| compound | system | theory | minimum nonbonded Mo(ads)···C(surf) distance [angstrom] | largest Mo-O bond length change upon adsorption [angstrom] | largest Mo-Cl bond length change upon adsorption [angstrom] |
|---|---|---|---|---|---|
| MoO2Cl2 adsorbed on freestanding graphene | associative (non-dissociative) adsorption at 0.77 nm⁻² | r2SCAN+rVV10 | 3.86 | 0.004 | 0.003 |